First-principles data

PBEsol run on rhombohedral Cs₄HfSnCl₁₂ (space group R3̄m, no. 166) finished: lattice constant a = 7.311 Å, lattice constant c = 35.80 Å, density = 3.770 g/cm³, mean distance to the nearest neighbour = 2.714 Å, shortest distance from Sn to its first shell of neighbours = 2.450 Å, longest distance from Sn to its first shell of neighbours = 2.450 Å